Within rev-vdW-DF2, Cu(hfac) adsorbed on Al/Cu-terminated θ-CuAl2(101) (hfac: hexafluoroacetylacetonate) is found to have a smallest bond length between Cu of the adsorbate and Al of the surface of 2.45 Å, a shortest copper-copper bond from adsorbate to surface of 2.50 Å, a smallest bond length between O of the adsorbate and Al of the surface of 1.77 Å, a smallest bond length between C of the adsorbate and Cu of the surface of 2.06 Å, a Cu–O bond length in the adsorbate of 2.08 Å and a longest O-C bond length in the adsorbate of 1.47 Å.